DFT results

LAK on r2SCAN geometries predicts that an O atom (bonded to 2 Ga and 1 Zn; to 1 In, 1 Ga and 2 Zn without the defect; 3.77 Å from the defect) at interstitial H (charge +1; as a hydroxyl; nearest metals Ga at 2.3 Å, Zn at 2.6 Å, In at 2.8 Å, In at 2.9 Å and In at 3.0 Å) in glassy InGaZnO4 (remark: such values missed their lab check; a learned potential made the glass; includes a lasting rearrangement of the glass) has a C_Q (e²qQ/h) of ¹⁷O of -3.89 MHz.